Simulation summary

CH3CH(CH3)OH* on Rh(111) at an EtCp precoverage of 1.9 nm⁻², 1.57 nm² cell by rev-vdW-DF2 (remark: this method missed its lab check on clean surfaces; the clean surface's cell may differ in width; it binds differently on the clean surface) => ΔΔE_ads vs. clean surface (positive = weaker binding) 0.14 eV
atomic O adsorbed on Ru(10-15) precovered with 1.2 dmpd per nm², 1.69 nm² cell, dmpd: 2,4-dimethylpentadienyl by RPBE//rev-vdW-DF2 (remark: the same calculation in rev-vdW-DF2 missed its lab check on clean surfaces; the clean surface's cell may differ in width) => ΔΔE_ads vs. clean surface (positive = weaker binding) -0.04 eV